Computed values

With LAK on r2SCAN geometries, we obtain for a Ga atom (bonded to 4 O at 1.81 to 1.85 Å) in a-InGaZnO4 (cooling rate 3 K/ps) (melt-quench model no. 1, without defects) (remark: such values missed their lab check; a learned potential made the glass) a ⁷¹Ga quadrupole coupling C_Q (eQV_zz/h) of -9.3 MHz.